Simulation summary

calcite-type CdCO3 by PBE0 => isotropic shear modulus 35.9 GPa, isotropic Young's modulus 96.4 GPa, isotropic Poisson's ratio 0.341, elastic constant C11 186 GPa, elastic constant C12 94.1 GPa, elastic constant C13 74.6 GPa
Cr2GaC (chromium gallium carbide) [No. 194] by revPBE => isotropic shear modulus 108 GPa, isotropic Young's modulus 263 GPa, isotropic Poisson's ratio 0.213, elastic constant C11 289 GPa, elastic constant C12 67.9 GPa, elastic constant C13 92.7 GPa